Computed values

When Li5Co2S4Br in Imm2 is calculated with HSE, the calculated band gap is 3.1 eV. When 2H-CuAlO2 in #194 (+2.4% uniaxial strain along [11-20], other dimensions held) is calculated with r2SCAN+D3(BJ), the mean electron effective mass is 0.70 electron masses.